According to HSE06, the Ba_{Hf}–Cu_{i} complex in m-HfO2 (charge +1, spin 1, about C1 symmetry, nucleus: Cu with 4 O at 1.90 to 1.93 Å and 2 Hf at 2.55 to 2.56 Å, part of the defect and with the most spin) (remark: not checked against measurements) has a ⁶³Cu quadrupole coupling constant C_Q of 19.2 MHz and an asymmetry of the EFG tensor of 0.61.